Calculated properties

## Al₃Ti [I4/mmm], Ti randomly substituted for Al, D022 structure, 12.0 per 100 lattice sites, or 16% of the Al sites
PBEsol results
shortest distance from Ti to the nearest Ti: 2.69 Å
shortest distance from Ti to the nearest Al: 2.66 Å
shortest distance from Al to the nearest Al: 2.67 Å